| formula | symmetry | theory | result |
|---|---|---|---|
| AcCeK2O4 | P2/m, no. 10 | r2SCAN+U | Ac 6d orbital occupancy per atom 1.1; Ac 6d-band center vs. VBM (occupied states) -4.06 eV; Ac 5f orbital occupancy per atom 0.4; Ac 5f-band center vs. VBM (occupied states) -3.47 eV; O 2p orbital occupancy per atom 4.9; O 2p-band center vs. VBM (occupied states) -3.62 eV |
| SnIn3Ir2Sr2 | Cm, no. 8 | DFT-r2SCAN | Ir 5d orbital occupancy per atom 8.3; DOS-weighted average of E − E_F over occupied Ir 5d states -2.20 eV; In 5s orbital occupancy per atom 1.3; DOS-weighted average of E − E_F over occupied In 5s states -5.64 eV; In 5p orbital occupancy per atom 2.3; DOS-weighted average of E − E_F over occupied In 5p states -2.74 eV |